Calculated properties

compound, space group, functional, remark, result
monoclinic LiSeAsS, No. 8, GAM, doubtful, harmonic mean of the directional hole effective masses 0.174 m_e
Hg2Zn6SeSTe6, Cm, r2SCAN, -, harmonic mean of the directional hole effective masses 0.174 m_e
tetragonal NaMg4PAs2, No. 123, PBEsol, doubtful, harmonic mean of the directional hole effective masses 0.449 m_e
rhombohedral ZnCd3TeSe3, No. 160, PBEsol, -, harmonic mean of the directional hole effective masses 0.150 m_e; polycrystalline shear modulus in the Voigt-Reuss-Hill approximation 16.95 GPa; VRH Young's modulus 45.84 GPa; elastic stiffness c11 78.07 GPa; elastic stiffness c12 39.14 GPa